DFT (r2SCAN) run on non-crystalline InGaZnO₄, O atom (bonded to 2 Ga and 1 Zn; to 1 Ga and 3 Zn without the defect; 2.66 Å from the defect) at interstitial H (charge -1; as H on metal; nearest metals Ga at 1.6 Å, Zn at 1.7 Å, In at 2.9 Å, Zn at 3.0 Å and Zn at 3.5 Å) (remark: such values missed their lab check; a learned potential made the glass; usually not the lowest form at this charge; includes a lasting rearrangement of the glass) finished: quadrupole coupling C_Q of ¹⁷O = 5.57 MHz, field-gradient asymmetry η = 0.23